First-principles data

(101)-oriented alpha-cristobalite SiO2 with 4.9 Q3 Si-OH surface sites per nm², band of the O-H stretch of weakly hydrogen-bonded OH bonded to Si (the higher in wavenumber of 2 such; 2 modes per cell) at the reacting site before the step O-H* + SiMe3(OEt) → O-SiMe2(OEt)* + CH4, cell area 1.6 nm²
functional: r2SCAN+rVV10
remark: not checked against measurements
infrared band strength per cell for out-of-plane polarisation: 7.8 km/mol